DFT results

When the band of the antisymmetric Al-F stretch of F bonded to two Al (mixed with the Al-F stretch of F bonded to two Al; the higher in wavenumber of 2 such; 2 modes per cell) on fluorinated α-Al2O3(0001), with 15.3 bridging F per nm² (in-plane cell area of 1.4 nm²) is calculated with rev-vdW-DF2 (remark: not checked against measurements), the IR band intensity per simulation cell (electric field along the surface normal) is 58 km/mol.
When the band of the antisymmetric Si-O stretch of O bonded to Mg and two Si (mixed with the bend of OH bonded to Si; 2 modes per cell) at the reacting site before the step Mg-O-H* + Hf(NMe2)4 → Mg-O-Hf(NMe2)3* + HNMe2 (earlier: MgCp2 binds at O-H and loses Cp as CpH, then H2O replaces the grafted group's Cp with OH, releasing CpH) on hydroxylated α-cristobalite SiO2(101) (single silanols, 4.9 OH/nm²) (in-plane cell area of 1.6 nm²) is calculated with GGA-PBEsol (remark: not checked against measurements; other bonds also changed, which the equation doesn't show; rough, from few k-points), the I_IR per cell (in-plane, x + y) is 770 km/mol.
When the band of the antisymmetric C-H stretch of CH3 bonded to Si (4 modes per cell) at the reacting site after the step SiMe3* → SiMe2* + Me* (earlier: SiMe3(NMe2) dissociates at its bond to NMe2) on bare Al(111) (1.1 nm² cell) is calculated with GGA-PBEsol (remark: not checked against measurements; the product may have lower forms), the IR band intensity per simulation cell (electric field along the surface normal) is 4.0 km/mol.
We ran r2SCAN+rVV10 on the band of the C-C stretch of CH bonded to two C and Ru (the lower in wavenumber of 2 such; one mode per cell) at the reacting site after the step RuCp2 → Ru(C5H5)* + C5H5* on W(110) (clean) (in-plane cell area of 1.1 nm²) (remark: not checked against measurements; the product may have lower forms) and found that its IR band intensity per simulation cell (electric field along the surface normal) is 1.8 km/mol.
When the band of the O-H stretch of weakly hydrogen-bonded OH bonded to Ga and In (one mode per cell) at the reacting site after the step O-H* + O-Si(SiCl3)Cl2* → (O)2Si(SiCl3)Cl* + HCl (earlier: Si2Cl6 binds at O-H and loses Cl as HCl; SiCl3 = trichlorosilyl) on amorphous InGaZnO4 with 6.9 OH/nm² (in-plane cell area of 1.2 nm²) is calculated with rev-vdW-DF2 (remark: not checked against measurements; one small patch, and a learned potential made the glass; the product may have lower forms), the IR band intensity per simulation cell (electric field along the surface normal) is 19 km/mol.
When the band of the antisymmetric C-H stretch of CH3 bonded to three Mo (the lower in wavenumber of 2 such; one mode per cell) at the reacting site after the step AlMe3 → AlMe2* + Me* on bare Mo(110) (1.1 nm² cell) is calculated with GGA-PBEsol (remark: not checked against measurements; the product may have lower forms), the IR band intensity per simulation cell (electric field along the surface normal) is 0.0 km/mol.
We ran rev-vdW-DF2 on the band of the symmetric Si-C stretch of CH3 bonded to Si (one mode per cell) at the reacting site after the step SiMe3(NMe2) → SiMe3* + NMe2* on uncovered InP(110) (in-plane cell area of 1.5 nm²) (remark: not checked against measurements; the product may have lower forms) and found that its IR band intensity per simulation cell (electric field along the surface normal) is 4.0 km/mol.
We ran rev-vdW-DF2 on the band of the Si-C stretch of CH3 bonded to Si (one mode per cell) at the reacting site before the step SiMe3* → SiMe2* + Me* (earlier: SiMe3(NMe2) dissociates at its bond to NMe2) on Ru(0001) (clean) (in-plane cell area of 1.0 nm²) (remark: not checked against measurements) and found that its IR band intensity per simulation cell (electric field along the surface normal) is 1.8 km/mol.
When the band of the bend of OH bonded to three Mg (the highest in wavenumber of 4 such; one mode per cell) at the reacting site after the step O-H* + Hf(NMe2)4 → O-Hf(NMe2)3* + HNMe2 on hydroxylated MgO(111), with 13.1 bridging OH per nm² (0.9 nm² cell) is calculated with GGA-PBEsol (remark: not checked against measurements; the product may have lower forms; rough, from few k-points), the I_IR per cell (in-plane, x + y) is 9.8 km/mol.
When the band of the Ga-O stretch of O bonded to Ga and Si (mixed with the Si-O stretch of O bonded to Ga and Si; one mode per cell) at the reacting site after the step O-H* + SiMe3(NMe2) → O-SiMe3* + HNMe2 on GaAs(110) slab with a single H adsorbed on every top-layer As and a single OH on every top-layer Ga (in-plane cell area of 1.4 nm²) is calculated with GGA-PBEsol (remark: not checked against measurements; the product may have lower forms; rough, from few k-points), the I_IR per cell (in-plane, x + y) is 86 km/mol.
We ran GGA-PBEsol on the band of the antisymmetric N-C stretch of CH3 bonded to N (mixed with the rock of CH3 bonded to N; the higher in wavenumber of 2 such; one mode per cell) at the reacting site before the step SiMe3* → SiMe2* + Me* (earlier: SiMe3(NMe2) dissociates at its bond to NMe2) on bare Ir(111) (1.0 nm² cell) (remark: not checked against measurements) and found that its IR band intensity per simulation cell (electric field along the surface normal) is 0.0 km/mol.
We ran r2SCAN+rVV10 on the band of the bend of OH bonded to two Hf (the 3rd highest in wavenumber of 3 such; 3 modes per cell) at the reacting site before the step O-H* + MoO2Cl2 → O-MoO2Cl* + HCl on hydroxylated (001) surface of monoclinic HfO2 with 7.6 bridging OH groups per nm² (in-plane cell area of 1.1 nm²) (remark: not checked against measurements; less sure, as it couples to atoms that were held) and found that its IR band intensity per simulation cell (electric field along the surface normal) is 61 km/mol.